At the VASP (PBEsol, Makov-Payne) level, HfO<sub>2</sub> with a vacant four-coordinated site next to niobium and magnesium under Δμ(O) = −4 eV conditions shows a thermal ionization energy of the first trapped electron of 1.52 eV, a relaxation energy E<sub>rel</sub> of the first electron of 0.932 eV and an effective U of 0.496 eV.